DFT results

We ran r2SCAN on CaTiPt2Al in I-4m2 (remark: without LO-TO splitting) and found that its highest phonon wavenumber at q = 0 (without LO–TO splitting) is 331 cm⁻¹.

When TiMnTe4 (titanium manganese telluride) in #164 is calculated with r2SCAN+rVV10 (remark: without LO-TO splitting), the highest phonon wavenumber at q = 0 (without LO–TO splitting) is 271 cm⁻¹.

When At2CsFr in #123 (-1.6% (001) biaxial strain) is calculated with PBEsol (remark: without LO-TO splitting), the highest phonon wavenumber at q = 0 (without LO–TO splitting) is 58 cm⁻¹.

We ran PET-OMat-S (machine-learned potential) on MgCd2STe2 in C2 (remark: doubtful; without LO-TO splitting) and found that its highest phonon wavenumber at q = 0 (without LO–TO splitting) is 278 cm⁻¹.

When Mg3Se2Te3Zn2 in #160 (+3% (10-10) biaxial strain) is calculated with r2SCAN (remark: without LO-TO splitting), the highest phonon wavenumber at q = 0 (without LO–TO splitting) is 304 cm⁻¹.

We ran PET-OMat-S (machine-learned potential) on intermetallic CaLaCoGa in #216 (remark: not the ground state; without LO-TO splitting) and found that its highest phonon wavenumber at q = 0 (without LO–TO splitting) is 182 cm⁻¹.

We ran r2SCAN on intermetallic HfMnCuRh in #216 (remark: without LO-TO splitting) and found that its highest phonon wavenumber at q = 0 (without LO–TO splitting) is 198 cm⁻¹.

We ran SevenNet-0 (machine-learned potential) on intermetallic SrCu3Zn2 in #191 (remark: without LO-TO splitting) and found that its highest phonon wavenumber at q = 0 (without LO–TO splitting) is 210 cm⁻¹.

We ran r2SCAN on CdZn3Se3Te in Pmm2 (+2.4% uniaxial strain along [010]) (remark: without LO-TO splitting) and found that its highest phonon wavenumber at q = 0 (without LO–TO splitting) is 216 cm⁻¹.

When HfNbCGa in P63mc is calculated with MACE-MPA-0 (machine-learned potential) (remark: without LO-TO splitting), the highest phonon wavenumber at q = 0 (without LO–TO splitting) is 477 cm⁻¹.

We ran r2SCAN on intermetallic Mg2MnHf3Ir6 in #71 (remark: without LO-TO splitting) and found that its highest phonon wavenumber at q = 0 (without LO–TO splitting) is 322 cm⁻¹.

We ran r2SCAN on AsBiO6Sr in #149 ((0001)-plane biaxial strain: +2.4%, cell clamped out of plane) (remark: without LO-TO splitting) and found that its highest phonon wavenumber at q = 0 (without LO–TO splitting) is 638 cm⁻¹.